Calculations on La2Ni3GaSi4 (space group P-4m2) with r²SCAN yield an imaginary part of the interband dielectric function at 3 eV of 14 and an imaginary part of the interband dielectric function at 5 eV of 13.